According to r2SCAN ΔSCF, the metal atom (of those within 4 Å) whose 1s level changes most at interstitial H (charge +1) in amorphous InGaZnO4 (cooled at 270 K/ps) (remark: not checked against measurements; a learned potential made the glass; without the cell's charged background, about 0.2 eV higher per unit of positive charge; some sites include a lasting rearrangement of the glass) has an avg. ΔBE(Ga 2p) (12 Ga sites, vs. mean Ga BE of the defect-free film) of 0.33 eV, a minimum Ga 2p core-level binding-energy shift over 12 Ga sites (relative to the Ga mean in the defect-free film) of -0.08 eV, a Ga 2p chemical shift with respect to the average Ga 2p binding energy in the defect-free film, highest of 12 sites where that atom is gallium of 0.63 eV, a ΔE_B(Ga 2p) relative to the Ga average in the defect-free film (mean of the 9 sites coordinated to 4 O) of 0.36 eV, a ΔE_B(Ga 2p) relative to the Ga average in the defect-free film (mean of the 3 sites coordinated to 5 O) of 0.22 eV and an avg. ΔBE(In 3d) (8 In sites, vs. mean In BE of the defect-free film) of 0.27 eV.